DFT results

Mg₃CdTe₄ (space group P4̄3m), substitutional fluorine impurity at the tellurium site, ordered alloy, chemical potentials referenced to the elemental phases by r2SCAN+rVV10 with HSE06 band edges (remark: not checked against measurements) → E_form (EF at midgap) -2.40 eV, thermodynamically stable charge state at EF = E_VBM + Eg/2 1 e
second TS in the H₃O⁺-mediated acidic hydrolysis of the Al-Sb linkage of Al(OH)₂(H₂O)-SbH₂, an AlSb cluster, in water, 3 further explicit waters, etchant at 1 mol/L, hydrolysis; at this point: H transfer by ωB97M-V/SMD//B3LYP-D4 → partial charge on the leaving antimony from intrinsic atomic orbital analysis -0.14 e